When an additional C atom in a-Ru$_{72}$B$_{28}$ (averaged over structural models, ZPE neglected) is calculated with r²SCAN (remark: not checked against measurements; a site's energy may be too low, if the glass itself settled; a most stable site has a host atom moved to another place, and a lower one may have been missed; a learned potential made the glass), the solution energy at the most stable site (per atom, from diamond) is 0.30 eV.
When H$_3$O⁺-promoted hydrolysis in water of the Al-O bond in Al(OH)$_2$(H$_2$O)-OSi(OH)$_3$, a cluster model of aluminum silicate (microsolvated by 3 additional H2O, c(etchant) = 1 mol/L, bond hydrolysis) is calculated with DLPNO-CCSD(T)/CBS//B3LYP-D4 plus ωB97M-V/SMD solvation (remark: this method missed its lab check; the metal has fewer neighbors than in many solids, so may react far more easily than its film; the metal may hold too few waters; ωB97M-V's barriers on metals are below measured ones; forms with a further bridge, which can be much lower, were left out), the Gibbs energy barrier at 25 °C (largest rise from the reactants or any minimum reached first) is 49.2 kJ/mol and the log10 of the Eyring rate per bond in s⁻¹ (25 °C, 1 mol/L of etchant) is 4.2.
When the band of the antisymmetric N-C stretch of CH3 bonded to N (mixed with the rock of CH3 bonded to N; 2 modes per cell) at the reacting site after the step O-SiMe3* + SiH(NMe2)3 → O-SiH(NMe2)2* + SiMe3(NMe2) (earlier: SiMe3(NMe2) binds at O-H and loses NMe2 as HNMe2) on SiO$_2$(101) (α-cristobalite, 4.9 single silanols/nm²) (computational cell 1.6 nm² in area) is calculated with r²SCAN+rVV10 (remark: such values missed their lab check in r2SCAN+rVV10; the product may have lower forms), the harmonic wavenumber (intensity-weighted mean) is 1191 cm-1 and the harmonic wavenumber with D in place of H is 1186 cm-1.
When 2H-MoTe$_2$ (space group P63/mmc) with Ta replacing 2% of the Mo atoms (2.6×10²⁰ cm⁻³) (bulk layered structure, periodically repeated neutral impurities, r2SCAN+rVV10 lattice of the pure host, spin-orbit coupling not included) is calculated with r²SCAN on r²SCAN+rVV10 geometries (remark: the same calculation in HSE06 missed its lab check; the sampled k-points may miss some valleys), the optical effective mass of the holes is 1.39 m_e and the unscreened plasma energy is 0.508 eV.
When the reaction SiICH3* → CH3* + SiI* on Si/Ti-terminated Ti5Si3(0001) is calculated with r²SCAN+rVV10//rev-vdW-DF2 (remark: the same calculation in rev-vdW-DF2 missed its lab check; run without spin, with rev-vdW-DF2's change with spin added; the program warned about an electronic state; the saddle has no imaginary mode on a rigid slab), the activation barrier from the adsorbed reactant is 1.32 eV.
When the removal of one surface atom as H2O(g) on SrO-ended tetragonal SrTiO$_3$(001) after HBr adsorption at 9.9 per nm² on the bare surface (periodic surface cell, 1.21 nm² in area) is calculated with HSE06//r²SCAN+rVV10 (remark: not checked against measurements; a lower structure may exist; a rebuilt layer, which a real surface needn't reach; an upper bound), the removal energy (at the easiest site found, with any ligands taken from the surface) is 1.45 eV.
When the reaction H* + H* → H2(g) (recombinative desorption) at two bonded surface atoms (C-H and C-H) on diamond(110) covered with H (slab model with a 1.07 nm² lateral cell) is calculated with transition-state theory on HSE06-D3(BJ)//r²SCAN+rVV10 (remark: r2SCAN+rVV10 missed its lab check on barriers; a spin crossing wasn't calculated; its electronic state is in doubt; the saddle may be that of another motion), the log10 of the rate constant of crossing the barrier in s⁻¹ (700 °C) is -5.4, the log10 of the rate constant of crossing the barrier in s⁻¹ (900 °C) is -1.8 and the log10 of the rate constant of crossing the barrier in s⁻¹ (1100 °C) is 0.8.
When Si-site Al at the 30° C-core Shockley partial in carborundum (F$\bar{4}$3m) (Burgers vector 1/6⟨112⟩, line along ⟨110⟩, glide plane (111), core structure: glide set, with its core atoms paired along the line, one defect per 12.3 Å of line) is calculated with HSE06 on r²SCAN geometries (remark: the same calculation in r2SCAN missed its lab check in Si), the binding energy to the dislocation (positive if they attract, Fermi level 0.53 eV above the valence band) is 0.42 eV and the binding energy to the dislocation (positive if they attract, Fermi level 2.23 eV above the valence band) is 0.42 eV.
We ran HSE06 on a Mn interstitial defect (Mn$_\text{i}$) in tetraboron carbide (Cm) (remark: a lower state may be missing; less sure for a partly filled d or f shell; the host's gap may be too narrow; this method missed its lab check) and found that its transition level above valence band (-1/-2) is 3.46 eV and its transition level below conduction band (-1/-2) is 0.35 eV.
We ran ωB97X-D3(BJ) on the gas-phase ligand exchange Mo((CH3)3CN)2Cl2 + BH3 → MoH((CH3)3CN)2Cl + BH2Cl and found that its Mo-H distance (new bond in the first product) is 1.70 Å, its Mo-H Mayer bond order (new bond in the first product) is 0.88 and its Hirshfeld charge on the Mo in the first product is 0.64 e.
When a Ga atom (bonded to 4 O at 1.82 to 1.88 Å) in amorphous gallium-zinc oxide (1:2 Ga:Zn) (defect-free, melt-quenched sample 5) is calculated with HSE06 on r²SCAN geometries (remark: such values missed their lab check; a learned potential made the glass), the quadrupole coupling C_Q of ⁷¹Ga is 13.8 MHz.
When an O atom (bonded to 1 Ga and 3 Zn at 1.85 to 2.06 Å) in amorphous In-Ga-Zn-O (In:Ga:Zn = 1:3:6) (defect-free, melt-quenched sample 8) is calculated with r²SCAN (remark: such values missed their lab check; a learned potential made the glass), the quadrupole coupling C_Q of ¹⁷O is -3.83 MHz and the field-gradient asymmetry η is 0.82.